Calculated properties

* amorphous Sm$_{0.9}$Al$_{0.1}$O$_{1.09}$N$_{0.27}$/GaAs interface: r²SCAN (remark: a learned potential made the glass; this method failed its lab check) gate dielectric density 6.760 g/cm³, optical dielectric constant of the insulator 4.451
* amorphous Si0.6Er0.4O1.8 on monolayer MoS2: r²SCAN (remark: a learned potential made the glass; this method failed its lab check) gate dielectric density 4.828 g/cm³, optical dielectric constant of the insulator 2.754